compound & symmetry & system & theory & remark & highest zone-center phonon [cm⁻¹] \\
\hline
Al$_2$Se$_2$Te & I4$_1$md, #109 & under uniaxial strain of -4.5% in the [100] direction, other dimensions fixed & GGA-PBEsol & without LO-TO splitting & 436 \\